Calculated properties

At the PET-MAD-S 1.6 (machine-learned potential) level, In3AlP3Sb in Amm2 shows a B0 of 61 GPa.
At the PBE+D3(BJ) level, InP shows a B0 of 66 GPa. As measured, InP (F-43m) has a bulk modulus of 72.5 GPa.
According to GGA-PBE, SiGe in Amm2 (under biaxial strain of -1.2% in the (100) plane) has a longest Si–neighbour distance in the first coordination sphere of 2.423 angstrom and an out-of-plane strain normal to (100) of 0.574 %.
At the GGA-PBEsol level, TiCuRu2 in R3m shows a DOS near EF (about ±0.2 eV) of 1.297 states/eV per atom, an intraband plasma frequency ωp (isotropic average) of 5.184 eV, an in-plane Drude plasma frequency of 5.808 eV, a c-axis unscreened plasma energy of 3.630 eV, a ⟨ρλ⟩ (orientational average) of 6.861 10⁻¹⁶ Ω m² and a ρλ figure of merit for basal-plane transport of 5.626 10⁻¹⁶ Ω m².
At the PET-OMat-S (machine-learned potential) level, Zr3Si3N8 in P-6 shows a lowest ω_opt(Γ) (< 0 if imaginary) of -111.7 cm^-1.
At the GGA-PBE level, Cr3Co3Bi2 in P-6m2 shows a formation enthalpy of 0.48 eV atom⁻¹.
According to r²SCAN, Sn4Ge7Si in P3m1 (+2.25% shear strain between [0001] and [11-20]) has an energy relative to the unstrained structure of 1.327 meV atom⁻¹ and a σ_shear of 0.719 GPa.
According to MACE-MPA-0 (machine-learned potential), MgZn2HgSe4 in Pmm2 (under biaxial strain of -1% in the (001) plane) (remark: without LO-TO splitting) has a maximum zone-center phonon frequency (no LO-TO splitting) of 283 cm^-1.